DFT results

Compound & Space group & System & Functional & Remark & Result \\
\hline
α-alumina & R-3c & C_O–Cl_O complex, charge 0, spin 1/2, about C1 symmetry, nucleus: Al with 3 O at 1.76 to 1.87 Å, 1 C at 1.97 Å and 1 Cl at 2.19 Å, 1.97 Å from the atom with the most spin & r2SCAN on HSE06 geometries & - & ²⁷Al quadrupolar coupling constant 11.2 MHz; Voronoi atomic spin population ρ 0.021 electrons \\
wurtzite AlN & P63mc & Ge on Al's site next to Zn on Al's site, charge -1, spin 1/2, about C1 symmetry, nucleus: Al with 4 N at 1.89 to 1.90 Å, 5.22 Å from the atom with the most spin & HSE06 & this charge is never the stable one & ²⁷Al quadrupolar coupling constant 2.01 MHz; nuclear quadrupole coupling asymmetry η 0.21; Voronoi atomic spin population ρ 0.004 electrons; s-orbital spin population in the atom's PAW sphere 0.001 electrons; spin-up minus spin-down p occupation in the atom's PAW sphere 0.001 electrons \\